DFT results

LiPaCSe (R$\bar{3}$m, rhombohedral); DFT-r2SCAN; nearest-neighbour bond length d(Pa–C): 2.31 angstrom; nearest-neighbour bond length d(Li–Se): 2.46 angstrom
C$_{15}$H$_{17}$N$_5$O (P$\bar{1}$, triclinic); r²SCAN+rVV10; nearest-neighbour bond length d(H–N): 1.02 angstrom; nearest-neighbour bond length d(C–H): 1.08 angstrom; nearest-neighbour bond length d(C–N): 1.17 angstrom; nearest-neighbour bond length d(C–O): 1.24 angstrom; d$_{NN}$(C–C): 1.37 angstrom
Mg$_2$ZrPd (Cmcm, orthorhombic); DFT-r2SCAN; nearest-neighbour bond length d(Mg–Pd): 2.72 angstrom; nearest-neighbour bond length d(Zr–Pd): 2.72 angstrom
Y5Tl3 (P63/mcm); DFT-r2SCAN; nearest-neighbour bond length d(Y–Tl): 3.15 angstrom